Calculations on quartz (SiO2) (P3221) (under biaxial strain of -2.4% in the (0001) plane) with GGA-PBEsol yield an electron effective mass of 0.49 electron masses. In experiments on SiO2 (amorphous), the electron mass is 0.5 m_e (film, tunnelling effective mass, thermally grown thin oxide, Fowler-Nordheim tunnelling).